Relaxed structures from a DFT study of these cases:
- a 2-atom Zn cluster on monolayer MoSe2
- a single Zn adatom on monolayer MoSe2
- a 3-atom Zn cluster on monolayer MoSe2
- a 4-atom Zn cluster on monolayer MoSe2
- a 5-atom Zn cluster on monolayer MoSe2
- a 6-atom Zn cluster on monolayer MoSe2

They can include metastable forms and reference structures, such as a clean host or a free molecule. Learned potentials proposed many of the starting structures, and made any amorphous part.

A slab (Mo16Se32Zn), relaxed in r2SCAN+rVV10:
49
Lattice="13.2152 0 0 6.6076 11.4447 0 0 0 21.8" pbc="T T F"
Se 1.652 0.954 1.998
Se 4.956 0.955 1.999
Se 8.259 0.955 1.999
Se 11.563 0.954 1.998
Se 3.304 3.815 1.999
Se 6.607 3.821 2.005
Se 9.911 3.815 1.999
Se 13.215 3.815 1.998
Se 4.961 6.673 2.005
Se 8.254 6.673 2.005
Se 11.562 6.675 1.999
Se 14.868 6.675 1.999
Se 6.608 9.537 1.998
Se 9.91 9.536 1.999
Se 13.215 9.537 2
Se 16.52 9.537 1.999
Mo 0 0.001 3.655
Mo 3.304 0 3.655
Mo 6.608 0.001 3.656
Mo 9.911 0 3.655
Mo 1.651 2.861 3.655
Mo 4.953 2.861 3.656
Mo 8.262 2.861 3.656
Mo 11.564 2.861 3.655
Mo 3.303 5.72 3.656
Mo 6.608 5.722 3.673
Mo 9.912 5.72 3.656
Mo 13.215 5.722 3.655
Mo 4.957 8.585 3.656
Mo 8.258 8.585 3.656
Mo 11.562 8.583 3.656
Mo 14.868 8.583 3.656
Se 1.651 0.954 5.312
Se 4.955 0.953 5.313
Se 8.26 0.953 5.313
Se 11.564 0.954 5.312
Se 3.301 3.813 5.315
Se 6.607 3.805 5.319
Se 9.915 3.813 5.316
Se 13.215 3.814 5.312
Se 4.948 6.681 5.319
Se 8.268 6.681 5.319
Se 11.564 6.676 5.313
Se 14.866 6.676 5.313
Se 6.608 9.541 5.315
Se 9.912 9.538 5.313
Se 13.215 9.537 5.312
Se 16.519 9.538 5.313
Zn 6.607 5.718 8.081

A slab (Mo16Se32Zn), relaxed in r2SCAN+rVV10:
49
Lattice="13.2152 0 0 6.6076 11.4447 0 0 0 21.8" pbc="T T F"
Se 1.651 0.955 1.998
Se 4.955 0.954 1.996
Se 8.26 0.954 1.996
Se 11.563 0.956 1.998
Se 3.303 3.815 1.999
Se 6.608 3.815 1.996
Se 9.912 3.815 1.999
Se 13.215 3.821 2.008
Se 4.954 6.675 1.998
Se 8.261 6.675 1.998
Se 11.569 6.673 2.008
Se 14.861 6.673 2.008
Se 6.607 9.537 1.998
Se 9.913 9.536 1.998
Se 13.215 9.537 1.999
Se 16.517 9.536 1.998
Mo 0 0.001 3.655
Mo 3.304 0 3.654
Mo 6.608 0.001 3.654
Mo 9.912 0 3.654
Mo 1.655 2.861 3.656
Mo 4.957 2.861 3.654
Mo 8.259 2.861 3.654
Mo 11.561 2.861 3.657
Mo 3.306 5.72 3.657
Mo 6.608 5.722 3.654
Mo 9.91 5.72 3.657
Mo 13.215 5.722 3.676
Mo 4.955 8.583 3.656
Mo 8.26 8.583 3.655
Mo 11.565 8.586 3.656
Mo 14.866 8.586 3.657
Se 1.653 0.952 5.313
Se 4.956 0.954 5.311
Se 8.259 0.954 5.311
Se 11.562 0.952 5.313
Se 3.309 3.812 5.316
Se 6.607 3.814 5.311
Se 9.907 3.812 5.316
Se 13.215 3.804 5.321
Se 4.958 6.676 5.313
Se 8.257 6.676 5.313
Se 11.553 6.682 5.321
Se 14.877 6.682 5.321
Se 6.608 9.537 5.312
Se 9.91 9.539 5.313
Se 13.215 9.543 5.316
Se 16.52 9.539 5.313
Zn 13.214 5.721 7.991

A slab (Mo16Se32Zn), relaxed in PBEsol:
49
Lattice="13.0708 0 0 6.5354 11.3196 0 0 0 21.5617" pbc="T T F"
Se 1.634 0.943 1.949
Se 11.437 0.943 1.949
Se 13.071 3.774 1.949
Se 4.902 0.946 1.952
Se 8.169 0.946 1.951
Se 3.269 3.774 1.952
Se 6.535 3.782 1.965
Se 9.802 3.774 1.952
Se 4.909 6.599 1.965
Se 8.162 6.599 1.965
Se 11.434 6.602 1.952
Se 14.707 6.602 1.952
Se 6.535 9.432 1.952
Se 9.801 9.431 1.952
Se 13.071 9.433 1.952
Se 16.341 9.432 1.951
Mo 0 0.002 3.612
Mo 3.267 0 3.613
Mo 6.535 0.001 3.614
Mo 9.804 0 3.613
Mo 1.632 2.829 3.612
Mo 4.898 2.83 3.617
Mo 8.173 2.83 3.617
Mo 11.438 2.829 3.612
Mo 3.266 5.657 3.617
Mo 6.535 5.66 3.642
Mo 9.805 5.657 3.617
Mo 13.071 5.659 3.613
Mo 4.903 8.493 3.617
Mo 8.167 8.493 3.617
Mo 11.436 8.489 3.614
Mo 14.706 8.489 3.614
Se 1.633 0.944 5.276
Se 4.9 0.941 5.278
Se 8.171 0.941 5.278
Se 11.438 0.944 5.276
Se 3.261 3.769 5.282
Se 6.535 3.759 5.291
Se 9.81 3.769 5.282
Se 13.071 3.772 5.276
Se 4.89 6.61 5.291
Se 8.181 6.61 5.291
Se 11.44 6.603 5.278
Se 14.701 6.603 5.278
Se 6.535 9.441 5.282
Se 9.805 9.436 5.278
Se 13.071 9.433 5.276
Se 16.337 9.436 5.278
Zn 6.535 5.658 7.823

A slab (Mo16Se32Zn), relaxed in rev-vdW-DF2:
49
Lattice="13.2148 0 0 6.6074 11.4444 0 0 0 21.7994" pbc="T T F"
Se 1.652 0.954 1.982
Se 4.956 0.955 1.983
Se 8.259 0.955 1.983
Se 11.563 0.954 1.982
Se 3.304 3.815 1.983
Se 6.607 3.821 1.991
Se 9.911 3.815 1.983
Se 13.215 3.815 1.982
Se 4.961 6.673 1.991
Se 8.254 6.673 1.991
Se 11.562 6.676 1.983
Se 14.868 6.676 1.983
Se 6.607 9.537 1.983
Se 9.91 9.536 1.983
Se 13.215 9.537 1.984
Se 16.519 9.536 1.983
Mo 0 0.001 3.654
Mo 3.304 0 3.655
Mo 6.607 0.001 3.656
Mo 9.911 0 3.655
Mo 1.651 2.861 3.654
Mo 4.953 2.861 3.656
Mo 8.262 2.861 3.656
Mo 11.564 2.861 3.654
Mo 3.302 5.72 3.656
Mo 6.607 5.722 3.673
Mo 9.912 5.72 3.656
Mo 13.215 5.722 3.655
Mo 4.957 8.585 3.656
Mo 8.258 8.586 3.656
Mo 11.562 8.583 3.656
Mo 14.867 8.583 3.656
Se 1.651 0.954 5.327
Se 4.955 0.953 5.328
Se 8.26 0.953 5.328
Se 11.564 0.954 5.327
Se 3.3 3.813 5.33
Se 6.607 3.805 5.335
Se 9.915 3.813 5.33
Se 13.215 3.814 5.327
Se 4.947 6.681 5.335
Se 8.268 6.681 5.335
Se 11.564 6.676 5.328
Se 14.865 6.676 5.328
Se 6.607 9.541 5.331
Se 9.912 9.538 5.328
Se 13.215 9.537 5.327
Se 16.518 9.538 5.328
Zn 6.608 5.721 8.209

A slab (Mo16Se32Zn2), relaxed in r2SCAN+rVV10:
50
Lattice="13.2152 0 0 6.6076 11.4447 0 0 0 21.8" pbc="T T F"
Se 1.654 0.952 2
Se 4.953 0.956 2.004
Se 8.258 0.956 2
Se 11.566 0.954 1.998
Se 3.307 3.815 2
Se 6.607 3.817 2.001
Se 9.911 3.815 1.997
Se 13.216 3.814 1.997
Se 4.955 6.674 1.999
Se 8.258 6.678 2.007
Se 11.564 6.678 1.998
Se 14.871 6.675 1.999
Se 6.609 9.539 1.999
Se 9.909 9.537 2.002
Se 13.213 9.537 2.002
Se 16.518 9.538 1.997
Mo 4.958 8.582 3.646
Mo 0.001 0.003 3.657
Mo 6.606 0 3.658
Mo 9.912 0.002 3.654
Mo 1.651 2.861 3.654
Mo 4.955 2.863 3.66
Mo 8.26 2.863 3.656
Mo 11.563 2.861 3.654
Mo 3.303 5.719 3.658
Mo 6.599 5.719 3.659
Mo 9.92 5.717 3.654
Mo 13.216 5.722 3.653
Mo 8.257 8.592 3.66
Mo 11.56 8.581 3.658
Mo 14.866 8.582 3.655
Mo 9.908 11.443 3.659
Se 1.65 0.959 5.316
Se 4.955 0.954 5.315
Se 8.26 0.954 5.313
Se 11.562 0.956 5.312
Se 3.299 3.813 5.317
Se 6.609 3.818 5.32
Se 9.915 3.811 5.315
Se 13.216 3.815 5.311
Se 4.954 6.678 5.32
Se 8.27 6.668 5.315
Se 11.57 6.673 5.314
Se 14.866 6.676 5.312
Se 6.604 9.54 5.319
Se 9.909 9.536 5.321
Se 13.215 9.537 5.313
Se 16.52 9.538 5.306
Zn 6.617 6.073 7.889
Zn 7.949 8.411 7.888

A slab (Mo16Se32Zn2), relaxed in r2SCAN+rVV10:
50
Lattice="13.2152 0 0 6.6076 11.4447 0 0 0 21.8" pbc="T T F"
Se 1.654 0.952 2.001
Se 4.955 0.954 2.001
Se 8.259 0.953 1.997
Se 11.563 0.953 1.994
Se 3.306 3.817 2
Se 6.607 3.816 2.001
Se 9.91 3.815 1.994
Se 13.213 3.814 2.003
Se 4.953 6.675 2.008
Se 8.259 6.676 2.004
Se 11.563 6.678 2
Se 14.87 6.677 1.999
Se 6.607 9.537 2.004
Se 9.912 9.537 2.002
Se 13.214 9.536 2
Se 16.52 9.535 2
Mo 11.55 2.854 3.649
Mo 3.304 -0.001 3.659
Mo 6.608 0 3.654
Mo 9.911 0.001 3.652
Mo 13.215 0.003 3.656
Mo 1.662 2.858 3.654
Mo 4.956 2.861 3.656
Mo 8.26 2.86 3.652
Mo 6.608 5.721 3.66
Mo 9.915 5.72 3.655
Mo 13.218 5.732 3.654
Mo 16.515 5.72 3.664
Mo 8.261 8.584 3.659
Mo 11.562 8.584 3.658
Mo 14.868 8.584 3.654
Mo 18.17 8.584 3.661
Se 1.653 0.953 5.318
Se 4.958 0.952 5.314
Se 8.26 0.954 5.311
Se 11.561 0.955 5.315
Se 3.305 3.812 5.32
Se 6.611 3.812 5.314
Se 9.912 3.812 5.315
Se 13.217 3.815 5.296
Se 4.956 6.675 5.317
Se 8.262 6.675 5.315
Se 11.563 6.677 5.318
Se 14.865 6.68 5.319
Se 6.607 9.54 5.315
Se 9.912 9.537 5.316
Se 13.215 9.539 5.312
Se 16.517 9.541 5.313
Zn 11.969 3.099 8.014
Zn 14.352 4.48 8.062

A slab (Mo16Se32Zn2), relaxed in r2SCAN+rVV10:
50
Lattice="13.2152 0 0 6.6076 11.4447 0 0 0 21.8" pbc="T T F"
Se 1.652 0.955 1.995
Se 4.962 0.952 1.997
Se 8.254 0.952 2.01
Se 11.56 0.955 2.003
Se 3.305 3.814 1.992
Se 6.612 3.813 1.996
Se 9.911 3.821 2.01
Se 13.214 3.813 1.996
Se 4.958 6.677 1.992
Se 8.265 6.672 1.996
Se 11.56 6.681 2.009
Se 14.867 6.676 1.993
Se 6.607 9.538 1.995
Se 9.915 9.536 2.009
Se 13.209 9.539 2.01
Se 16.52 9.54 1.996
Mo 4.956 2.861 3.648
Mo 3.306 5.721 3.647
Mo 6.608 5.722 3.649
Mo 13.218 5.716 3.65
Mo 14.873 8.583 3.65
Mo 0.001 -0.001 3.655
Mo 3.307 0.012 3.651
Mo 6.6 -0.001 3.671
Mo 1.653 2.862 3.652
Mo 8.256 2.862 3.662
Mo 11.565 2.862 3.66
Mo 9.908 5.729 3.67
Mo 4.955 8.583 3.652
Mo 8.25 8.574 3.651
Mo 11.566 8.581 3.675
Mo 16.518 11.442 3.66
Se 1.652 0.958 5.311
Se 4.948 0.959 5.321
Se 8.26 0.955 5.321
Se 11.565 0.953 5.314
Se 3.305 3.817 5.306
Se 6.602 3.818 5.311
Se 9.911 3.814 5.321
Se 13.221 3.813 5.314
Se 4.956 6.675 5.306
Se 8.252 6.681 5.321
Se 11.573 6.667 5.323
Se 14.873 6.671 5.306
Se 6.605 9.536 5.31
Se 9.895 9.546 5.312
Se 13.227 9.532 5.324
Se 16.523 9.533 5.313
Zn 10.183 7.845 7.878
Zn 11.491 10.2 7.877

A slab (Mo16Se32Zn2), relaxed in r2SCAN+rVV10:
50
Lattice="13.2152 0 0 6.6076 11.4447 0 0 0 21.8" pbc="T T F"
Se 1.654 0.955 2.002
Se 4.955 0.953 2
Se 8.257 0.953 1.998
Se 11.564 0.956 1.999
Se 3.303 3.814 1.999
Se 6.607 3.814 1.997
Se 9.912 3.815 1.997
Se 13.216 3.818 2
Se 4.954 6.674 1.998
Se 8.259 6.676 1.997
Se 11.566 6.677 2.008
Se 14.867 6.674 2.001
Se 6.61 9.537 1.999
Se 9.915 9.537 2.002
Se 13.213 9.539 1.999
Se 16.519 9.537 1.996
Mo 14.864 8.583 3.648
Mo 0.001 0.001 3.656
Mo 3.307 0.001 3.659
Mo 6.605 0.002 3.658
Mo 9.911 0.001 3.655
Mo 1.653 2.864 3.657
Mo 4.957 2.862 3.655
Mo 8.259 2.86 3.654
Mo 11.563 2.864 3.656
Mo 3.306 5.719 3.658
Mo 6.606 5.722 3.654
Mo 9.903 5.718 3.654
Mo 13.222 5.719 3.662
Mo 4.957 8.582 3.654
Mo 8.261 8.582 3.656
Mo 11.566 8.591 3.661
Se 1.651 0.954 5.314
Se 4.956 0.958 5.318
Se 8.26 0.955 5.313
Se 11.563 0.954 5.313
Se 3.308 3.813 5.317
Se 6.607 3.815 5.312
Se 9.907 3.811 5.314
Se 13.215 3.815 5.321
Se 4.957 6.677 5.313
Se 8.254 6.675 5.315
Se 11.553 6.669 5.318
Se 14.872 6.678 5.321
Se 6.608 9.537 5.312
Se 9.912 9.537 5.32
Se 13.218 9.539 5.321
Se 16.519 9.537 5.307
Zn 13.219 6.043 7.886
Zn 11.875 8.423 7.908

A slab (Mo16Se32Zn2), relaxed in r2SCAN+rVV10:
50
Lattice="13.2152 0 0 6.6076 11.4447 0 0 0 21.8" pbc="T T F"
Se 1.657 0.952 2.01
Se 4.95 0.952 1.996
Se 8.26 0.954 1.995
Se 11.566 0.956 2.002
Se 3.299 3.812 1.995
Se 6.606 3.813 1.991
Se 9.914 3.812 1.995
Se 13.216 3.82 2.01
Se 4.954 6.676 1.991
Se 8.261 6.677 1.992
Se 11.567 6.68 2.009
Se 14.863 6.672 1.996
Se 6.607 9.54 1.995
Se 9.917 9.538 2.009
Se 13.212 9.535 2.008
Se 16.519 9.537 1.995
Mo 4.955 2.862 3.649
Mo 3.305 5.721 3.649
Mo 6.606 5.722 3.647
Mo 9.908 5.716 3.65
Mo 3.31 0 3.67
Mo 6.604 0.011 3.651
Mo 9.91 -0.001 3.655
Mo 1.655 2.863 3.662
Mo 8.259 2.861 3.651
Mo 11.561 2.863 3.66
Mo 13.219 5.728 3.671
Mo 4.956 8.583 3.651
Mo 8.253 8.584 3.65
Mo 11.561 8.582 3.676
Mo 14.875 8.575 3.651
Mo 6.608 11.442 3.66
Se 1.651 0.955 5.322
Se 4.963 0.959 5.32
Se 8.259 0.957 5.311
Se 11.562 0.953 5.314
Se 3.309 3.818 5.313
Se 6.607 3.817 5.307
Se 9.906 3.813 5.314
Se 13.216 3.814 5.322
Se 4.957 6.675 5.306
Se 8.254 6.673 5.306
Se 11.553 6.667 5.324
Se 14.876 6.679 5.32
Se 6.603 9.533 5.314
Se 9.899 9.533 5.324
Se 13.23 9.546 5.314
Se 16.522 9.535 5.311
Zn 12.983 7.832 7.888
Zn 11.628 10.17 7.901

A slab (Mo16Se32Zn2), relaxed in PBEsol:
50
Lattice="13.0708 0 0 6.5354 11.3196 0 0 0 21.5617" pbc="T T F"
Se 6.534 3.772 1.948
Se 9.804 3.771 1.949
Se 8.167 6.605 1.949
Se 1.637 0.945 1.959
Se 4.899 0.942 1.954
Se 8.167 0.941 1.95
Se 11.439 0.946 1.954
Se 3.265 3.772 1.954
Se 13.072 3.777 1.956
Se 4.898 6.602 1.95
Se 11.441 6.605 1.962
Se 14.704 6.6 1.955
Se 6.539 9.434 1.954
Se 9.807 9.433 1.956
Se 13.069 9.434 1.955
Se 16.339 9.433 1.95
Mo 0.001 0.001 3.618
Mo 6.533 0.002 3.617
Mo 9.803 0.002 3.614
Mo 4.903 2.83 3.614
Mo 8.167 2.829 3.611
Mo 11.437 2.833 3.616
Mo 14.705 2.833 3.621
Mo 3.269 5.657 3.618
Mo 6.533 5.659 3.612
Mo 9.793 5.654 3.611
Mo 13.079 5.657 3.624
Mo 4.903 8.488 3.614
Mo 8.172 8.488 3.616
Mo 11.439 8.498 3.622
Mo 14.703 8.489 3.609
Mo 9.806 11.318 3.621
Se 1.634 0.944 5.282
Se 4.903 0.949 5.283
Se 8.17 0.945 5.277
Se 11.436 0.945 5.279
Se 3.274 3.772 5.283
Se 6.536 3.773 5.276
Se 9.796 3.769 5.279
Se 13.07 3.777 5.292
Se 4.904 6.603 5.277
Se 8.162 6.6 5.279
Se 11.422 6.595 5.281
Se 14.709 6.605 5.289
Se 6.536 9.432 5.279
Se 9.806 9.43 5.292
Se 13.075 9.436 5.288
Se 16.34 9.434 5.272
Zn 13.049 5.962 7.736
Zn 11.699 8.312 7.744

A slab (Mo16Se32Zn2), relaxed in rev-vdW-DF2:
50
Lattice="13.2148 0 0 6.6074 11.4444 0 0 0 21.7994" pbc="T T F"
Se 1.653 0.954 1.985
Se 4.955 0.953 1.983
Se 8.258 0.953 1.983
Se 11.563 0.955 1.984
Se 3.303 3.815 1.983
Se 6.607 3.815 1.983
Se 9.911 3.815 1.983
Se 13.215 3.818 1.985
Se 4.955 6.675 1.983
Se 8.259 6.676 1.983
Se 11.566 6.677 1.992
Se 14.866 6.673 1.985
Se 6.609 9.537 1.984
Se 9.914 9.536 1.985
Se 13.212 9.538 1.984
Se 16.519 9.537 1.982
Mo 14.865 8.582 3.649
Mo 0.001 0 3.657
Mo 3.305 0 3.656
Mo 6.606 0.002 3.657
Mo 9.911 0.001 3.655
Mo 1.653 2.862 3.656
Mo 4.956 2.861 3.655
Mo 8.259 2.861 3.656
Mo 11.562 2.863 3.656
Mo 3.305 5.72 3.657
Mo 6.607 5.722 3.656
Mo 9.905 5.719 3.655
Mo 13.22 5.72 3.662
Mo 4.956 8.582 3.655
Mo 8.26 8.582 3.656
Mo 11.564 8.589 3.662
Se 1.652 0.954 5.329
Se 4.956 0.957 5.331
Se 8.26 0.954 5.329
Se 11.563 0.954 5.329
Se 3.307 3.814 5.331
Se 6.607 3.814 5.328
Se 9.909 3.812 5.331
Se 13.215 3.813 5.333
Se 4.956 6.676 5.329
Se 8.256 6.675 5.331
Se 11.556 6.672 5.332
Se 14.871 6.678 5.333
Se 6.608 9.537 5.329
Se 9.91 9.538 5.332
Se 13.219 9.539 5.333
Se 16.518 9.537 5.325
Zn 13.218 5.976 8.098
Zn 11.787 8.459 8.114

A slab (Mo16Se32Zn3), relaxed in r2SCAN+rVV10:
51
Lattice="13.2152 0 0 6.6076 11.4447 0 0 0 21.8" pbc="T T F"
Se 1.655 0.955 1.995
Se 4.955 0.955 2
Se 8.257 0.956 1.996
Se 11.563 0.954 2.007
Se 3.304 3.814 2.006
Se 6.609 3.815 2.008
Se 9.91 3.816 1.996
Se 13.218 3.816 1.996
Se 4.957 6.677 2.007
Se 8.259 6.676 2.002
Se 11.563 6.676 1.999
Se 14.868 6.675 2
Se 6.607 9.535 1.995
Se 9.912 9.537 1.999
Se 13.214 9.536 1.998
Se 16.519 9.534 1.995
Mo 3.304 0 3.654
Mo 6.606 -0.001 3.654
Mo 4.956 2.859 3.661
Mo 8.266 2.858 3.658
Mo 11.563 2.878 3.651
Mo 14.862 2.858 3.657
Mo 6.61 5.724 3.663
Mo 9.911 5.722 3.655
Mo 13.215 5.723 3.654
Mo 16.517 5.724 3.66
Mo 8.258 8.583 3.654
Mo 11.563 8.583 3.656
Mo 14.866 8.583 3.654
Mo 18.171 8.591 3.658
Mo 6.622 11.436 3.651
Mo 16.503 11.435 3.65
Se 1.652 0.948 5.318
Se 8.259 0.947 5.318
Se 4.956 0.951 5.314
Se 11.563 0.953 5.306
Se 3.301 3.813 5.315
Se 6.611 3.813 5.316
Se 9.918 3.816 5.319
Se 13.21 3.818 5.319
Se 4.955 6.68 5.316
Se 8.263 6.678 5.315
Se 11.563 6.677 5.313
Se 14.865 6.678 5.314
Se 6.612 9.542 5.319
Se 9.912 9.536 5.313
Se 13.214 9.537 5.312
Se 16.513 9.541 5.318
Zn 10.252 0.196 7.916
Zn 12.876 0.2 7.898
Zn 11.567 2.467 7.897

A slab (Mo16Se32Zn3), relaxed in r2SCAN+rVV10:
51
Lattice="13.2152 0 0 6.6076 11.4447 0 0 0 21.8" pbc="T T F"
Se 1.651 0.956 2.001
Se 4.956 0.955 2.001
Se 8.261 0.955 2.002
Se 11.564 0.955 2.002
Se 3.302 3.815 2.001
Se 6.608 3.813 1.998
Se 9.913 3.815 2.002
Se 13.214 3.815 2.004
Se 4.953 6.675 1.998
Se 8.262 6.674 1.998
Se 11.565 6.674 2.002
Se 14.866 6.674 2.001
Se 6.608 9.541 1.998
Se 9.914 9.538 1.996
Se 13.216 9.536 2.001
Se 16.518 9.538 1.998
Mo 6.608 5.721 3.648
Mo 4.955 8.584 3.647
Mo 8.26 8.584 3.646
Mo 3.302 0.001 3.655
Mo 6.607 0 3.657
Mo 9.913 0 3.657
Mo 13.215 0.004 3.659
Mo 1.651 2.861 3.659
Mo 4.954 2.863 3.656
Mo 8.261 2.862 3.657
Mo 11.562 2.861 3.661
Mo 9.915 5.72 3.659
Mo 13.215 5.721 3.66
Mo 16.515 5.72 3.658
Mo 11.563 8.582 3.656
Mo 14.868 8.581 3.656
Se 1.653 0.955 5.317
Se 4.955 0.954 5.313
Se 8.259 0.953 5.314
Se 11.563 0.954 5.318
Se 3.304 3.814 5.317
Se 6.608 3.82 5.312
Se 9.911 3.814 5.319
Se 13.215 3.815 5.317
Se 4.957 6.677 5.314
Se 8.258 6.678 5.314
Se 11.565 6.677 5.317
Se 14.866 6.677 5.317
Se 6.609 9.535 5.314
Se 9.908 9.536 5.311
Se 13.216 9.537 5.313
Se 16.523 9.535 5.313
Zn 6.622 6.105 8.02
Zn 5.295 8.404 8.02
Zn 7.963 8.413 8.033

A slab (Mo16Se32Zn3), relaxed in r2SCAN+rVV10:
51
Lattice="13.2152 0 0 6.6076 11.4447 0 0 0 21.8" pbc="T T F"
Se 1.652 0.953 2.008
Se 4.958 0.957 1.996
Se 8.259 0.958 1.998
Se 11.561 0.957 1.996
Se 3.308 3.815 1.996
Se 6.606 3.814 2.01
Se 9.913 3.814 2.01
Se 13.211 3.815 1.996
Se 4.959 6.674 1.998
Se 8.259 6.678 2.01
Se 11.559 6.674 1.997
Se 14.867 6.675 1.993
Se 6.61 9.534 1.996
Se 9.909 9.534 1.996
Se 13.214 9.538 1.993
Se 16.52 9.538 1.994
Mo 14.867 8.584 3.649
Mo 6.609 0.001 3.651
Mo 9.91 0.001 3.651
Mo 4.95 2.858 3.664
Mo 8.26 2.858 3.663
Mo 11.569 2.858 3.664
Mo 14.867 2.877 3.653
Mo 3.305 5.723 3.651
Mo 6.605 5.724 3.663
Mo 9.914 5.724 3.663
Mo 13.214 5.724 3.651
Mo 4.955 8.582 3.651
Mo 8.26 8.59 3.664
Mo 11.564 8.582 3.651
Mo 9.925 11.437 3.653
Mo 19.809 11.437 3.654
Se 4.956 0.947 5.319
Se 8.259 0.948 5.315
Se 11.563 0.948 5.319
Se 1.652 0.954 5.305
Se 3.298 3.818 5.319
Se 6.605 3.813 5.321
Se 9.914 3.814 5.321
Se 13.221 3.819 5.318
Se 4.951 6.679 5.315
Se 8.259 6.679 5.321
Se 11.568 6.679 5.315
Se 14.867 6.679 5.308
Se 6.602 9.54 5.319
Se 9.917 9.54 5.318
Se 13.218 9.536 5.308
Se 16.516 9.536 5.308
Zn 2.957 1.707 7.903
Zn 13.555 1.706 7.891
Zn 8.254 10.886 7.891

A slab (Mo16Se32Zn3), relaxed in r2SCAN+rVV10:
51
Lattice="13.2152 0 0 6.6076 11.4447 0 0 0 21.8" pbc="T T F"
Se 1.648 0.952 1.997
Se 4.956 0.952 1.994
Se 8.263 0.952 1.997
Se 11.563 0.956 2.01
Se 3.303 3.816 1.994
Se 6.609 3.816 1.994
Se 9.914 3.811 1.997
Se 13.213 3.811 1.996
Se 4.956 6.68 1.997
Se 8.258 6.68 1.997
Se 11.563 6.676 2.008
Se 14.869 6.68 1.996
Se 6.609 9.536 2.01
Se 9.907 9.537 1.996
Se 13.22 9.537 1.996
Se 16.517 9.536 2.009
Mo 4.956 2.861 3.649
Mo 0.002 0.001 3.662
Mo 3.302 0.001 3.651
Mo 6.609 0.001 3.651
Mo 9.909 0.001 3.663
Mo 1.652 2.859 3.651
Mo 8.259 2.859 3.652
Mo 11.563 2.867 3.664
Mo 3.306 5.723 3.651
Mo 6.606 5.723 3.652
Mo 9.898 5.715 3.654
Mo 13.229 5.715 3.653
Mo 4.956 8.581 3.663
Mo 8.265 8.58 3.664
Mo 11.563 8.599 3.653
Mo 14.862 8.58 3.665
Se 1.656 0.956 5.315
Se 4.956 0.957 5.308
Se 8.255 0.956 5.315
Se 11.563 0.956 5.32
Se 3.306 3.813 5.308
Se 6.605 3.813 5.308
Se 9.906 3.817 5.319
Se 13.221 3.817 5.319
Se 4.955 6.671 5.315
Se 8.259 6.67 5.319
Se 11.564 6.677 5.305
Se 14.868 6.67 5.319
Se 6.609 9.536 5.32
Se 9.917 9.541 5.319
Se 13.21 9.541 5.318
Se 16.517 9.536 5.321
Zn 11.564 5.158 7.902
Zn 10.239 7.425 7.9
Zn 12.866 7.439 7.905

A slab (Mo16Se32Zn3), relaxed in r2SCAN+rVV10:
51
Lattice="13.2152 0 0 6.6076 11.4447 0 0 0 21.8" pbc="T T F"
Se 1.648 0.951 1.987
Se 4.959 0.952 1.986
Se 8.26 0.953 2.002
Se 11.562 0.953 2.001
Se 3.305 3.815 1.986
Se 6.611 3.813 1.987
Se 9.91 3.824 2.01
Se 13.211 3.812 1.985
Se 4.955 6.68 1.988
Se 8.267 6.682 2.009
Se 11.554 6.681 2.014
Se 14.868 6.681 1.985
Se 6.617 9.531 2.013
Se 9.91 9.528 2.01
Se 13.207 9.533 2.012
Se 16.519 9.538 2.002
Mo 3.305 0.011 3.637
Mo 4.957 2.86 3.642
Mo 14.866 2.861 3.641
Mo 6.599 5.718 3.636
Mo 13.229 5.716 3.637
Mo 16.518 5.724 3.643
Mo 0.004 0.002 3.657
Mo 6.604 0.003 3.658
Mo 9.911 0 3.66
Mo 8.257 2.863 3.658
Mo 11.567 2.864 3.657
Mo 9.907 5.726 3.681
Mo 4.955 8.579 3.659
Mo 8.266 8.58 3.684
Mo 11.558 8.586 3.682
Mo 14.868 8.578 3.658
Se 1.658 0.963 5.306
Se 4.951 0.962 5.309
Se 8.257 0.955 5.315
Se 11.566 0.956 5.314
Se 3.303 3.814 5.295
Se 6.598 3.815 5.307
Se 9.911 3.804 5.323
Se 13.225 3.815 5.306
Se 4.95 6.667 5.307
Se 8.248 6.67 5.342
Se 11.576 6.668 5.331
Se 14.872 6.667 5.31
Se 6.599 9.542 5.324
Se 9.911 9.549 5.343
Se 13.224 9.543 5.323
Se 16.519 9.534 5.315
Zn 9.951 7.611 7.375
Zn 10.758 7.152 9.758
Zn 10.819 6.733 12.429

A slab (Mo16Se32Zn3), relaxed in r2SCAN+rVV10:
51
Lattice="13.2152 0 0 6.6076 11.4447 0 0 0 21.8" pbc="T T F"
Se 1.652 0.956 2.01
Se 4.952 0.952 1.997
Se 8.26 0.952 1.993
Se 11.567 0.952 1.997
Se 3.301 3.812 1.998
Se 6.606 3.816 1.994
Se 9.914 3.816 1.994
Se 13.218 3.811 1.998
Se 4.957 6.679 1.997
Se 8.259 6.68 1.997
Se 11.562 6.679 1.996
Se 14.868 6.676 2.008
Se 6.606 9.536 2.009
Se 9.913 9.536 2.009
Se 13.211 9.537 1.995
Se 16.523 9.537 1.995
Mo 8.26 2.861 3.648
Mo 3.306 0.001 3.663
Mo 6.606 0.001 3.651
Mo 9.913 0.001 3.651
Mo 13.213 0.001 3.663
Mo 4.956 2.859 3.651
Mo 11.563 2.859 3.652
Mo 14.867 2.867 3.667
Mo 3.317 5.715 3.655
Mo 6.609 5.723 3.651
Mo 9.91 5.723 3.651
Mo 13.202 5.715 3.653
Mo 8.259 8.58 3.663
Mo 11.569 8.58 3.664
Mo 14.867 8.6 3.652
Mo 18.165 8.58 3.664
Se 1.652 0.954 5.321
Se 4.96 0.956 5.315
Se 8.259 0.957 5.307
Se 11.559 0.956 5.315
Se 3.31 3.817 5.32
Se 6.611 3.813 5.308
Se 9.908 3.813 5.308
Se 13.209 3.818 5.32
Se 4.957 6.67 5.319
Se 8.26 6.671 5.315
Se 11.563 6.67 5.319
Se 14.866 6.678 5.305
Se 6.605 9.536 5.32
Se 9.914 9.536 5.32
Se 13.22 9.541 5.318
Se 16.514 9.541 5.318
Zn 14.877 5.178 7.896
Zn 13.555 7.441 7.921
Zn 16.184 7.449 7.905
